Task: estimate the r2SCAN+rVV10 result for wurtzite MgTe.
Answer: relative energy of the rock-salt form 36 meV per atom

Task: estimate the DFT (r2SCAN) result for zinc-blende AgI.
Answer: relative energy of the rock-salt form 37 meV per atom